formula; system; method; remark; result
antifluorite Li2O (111) with a cubic CdTe (111)B overlayer; -; r2SCAN+rVV10; -; "work per unit area to separate the interface into two free surfaces 0.53 J/m2; smallest cross-interface atomic separation 2.14 Å; interface dipole barrier 1.06 eV"
tetragonal PtS (110) with a tetragonal Hf3Te2 (001) overlayer; -; r2SCAN+rVV10; this method failed a lab check: work of separation; work per unit area to separate the interface into two free surfaces 0.64 J/m2
tetragonal MoSi2 (001)/tetragonal K2PtCl4 (111) interface; -; r2SCAN+rVV10 with HSE06 band edges; this method failed a lab check: a barrier's change between two metals on one substrate; "Schottky barrier to the conduction band 0.72 eV; Schottky barrier to the valence band 2.35 eV"
Cu (001)/Pb-terminated PbTiO3 (100) interface; -; r2SCAN+rVV10; this method failed a lab check: a work of adhesion's change between two substrates; "reversible work per unit area to separate the interface into two free surfaces 0.88 J/m2; work of adhesion (capped at twice the metal surface energy) 0.88 J/m2; wetting angle 124 degrees"
tetragonal BiOF (001)/orthorhombic GeAsSe (001); -; r2SCAN+rVV10 with HSE06 band edges; -; valence band offset (BiOF relative to GeAsSe) -1.19 eV
Bi in place of Si at the interface of CoSi2(001) on Si(001), with half a plane of Co; 0.84×10¹⁴ per cm²; r2SCAN; "an idealized interface; this method failed its lab check"; Δφ_Bn, doped minus clean interface -0.02 eV
Ru3Mn electrode on HfO2; -; r2SCAN; "a learned potential made the glass; this method failed a lab check: effective work function on HfO₂"; effective work function (EWF) 4.254 eV
cubic CdTe (110) with a tetragonal PtS (110) overlayer; -; r2SCAN+rVV10; -; "work per unit area to separate the interface into two free surfaces 0.71 J/m2; smallest cross-interface atomic separation 2.53 Å; interface dipole barrier 0.67 eV"